With r²SCAN, we obtain for Al$_3$AuPt$_2$Zr$_3$ (space group #189) a N(E$_F$) of 0.45 per eV per atom.
Calculations on Ga$_2$In$_2$Au$_4$Ca$_3$ (space group #164) with r²SCAN yield a N(E$_F$) of 0.46 per eV per atom.
With r²SCAN, we obtain for Al$_6$Zn$_3$La$_2$ (space group #189) a N(E$_F$) of 0.26 per eV per atom.
With r²SCAN, we obtain for Ni$_4$TmP$_2$ (space group #136) a N(E$_F$) of 0.68 per eV per atom.
With r²SCAN, we obtain for WAl4 (space group Cm) a N(E$_F$) of 0.33 per eV per atom.
Calculations on NaZn5 (space group P6/mmm) with r²SCAN yield a N(E$_F$) of 0.24 per eV per atom.
Calculations on Zn$_4$Zr$_3$Se (space group #140) with r²SCAN yield a N(E$_F$) of 0.62 per eV per atom.
With r²SCAN, we obtain for Fe$_6$CrV (space group #200) a N(E$_F$) of 0.57 per eV per atom.